Calculated properties

Within hybrid DFT (HSE06), interstitial Au in monoclinic HfO2 in P21/c (charge 0, spin 1/2, about C1 symmetry, nucleus: O with 4 Hf at 2.13 to 2.33 Å, 2.95 Å from the atom with the most spin) (remark: this charge is never the stable one) is found to have a ¹⁷O A_iso of -12.6 MHz, an anisotropic ¹⁷O hyperfine coupling constant b (A∥ = a + 2b) of -5.07 MHz, a Voronoi atomic spin population ρ of 0.042 electrons, a s-projected spin magnetization within the atom's PAW sphere of 0.002 electrons and a Np↑ − Np↓ in the atom's PAW sphere of 0.023 electrons.
Within hybrid DFT (HSE06), a selenium-on-oxygen substitution (Se_O) in quartz (silicon dioxide) in P3221 (charge +1, spin 1/2, about C1 symmetry, nucleus: O with 2 Si at 1.60 to 1.63 Å, 2.96 Å from the atom with the most spin) is found to have a ¹⁷O A_iso of -5.54 MHz, an anisotropic ¹⁷O hyperfine coupling constant b (A∥ = a + 2b) of -4.00 MHz, a ¹⁷O CQ of -5.05 MHz, an electric field gradient asymmetry parameter of 0.16, a Voronoi atomic spin population ρ of 0.024 electrons and a s-projected spin magnetization within the atom's PAW sphere of 0.001 electrons.
An oxygen monovacancy (V_O) in corundum (aluminum oxide) (charge -1, spin 1/2, about C1 symmetry, nucleus: O with 4 Al at 1.84 to 1.95 Å, 3.15 Å from the atom with the most spin) was studied in hybrid DFT (HSE06) (remark: this charge is never the stable one), where its ¹⁷O A_iso equals -25.3 MHz, its anisotropic ¹⁷O hyperfine coupling constant b (A∥ = a + 2b) equals -2.25 MHz, its ¹⁷O CQ equals 1.79 MHz, its electric field gradient asymmetry parameter equals 0.80, its Voronoi atomic spin population ρ equals 0.022 electrons and its s-projected spin magnetization within the atom's PAW sphere equals 0.003 electrons.
An aluminum-on-hafnium substitution next to an oxygen monovacancy (Al_Hf–V_O) in ordered Hf0.5Zr0.5O2 in Pc (polar orthorhombic phase, Hf and Zr in alternate (001) planes, charge 0, spin 1/2, on the O site with 2 Hf and 2 Zr at a mean 2.19 Å, about C1 symmetry, nucleus: O with 1 Al at 2.01 Å, 2 Zr at 2.19 to 2.46 Å and 1 Hf at 2.21 Å, 2.21 Å from the atom with the most spin) was studied in hybrid DFT (HSE06), where its ¹⁷O A_iso equals -8.12 MHz, its anisotropic ¹⁷O hyperfine coupling constant b (A∥ = a + 2b) equals -2.14 MHz, its ¹⁷O CQ equals -1.25 MHz, its electric field gradient asymmetry parameter equals 0.16, its Voronoi atomic spin population ρ equals 0.035 electrons and its s-projected spin magnetization within the atom's PAW sphere equals 0.001 electrons.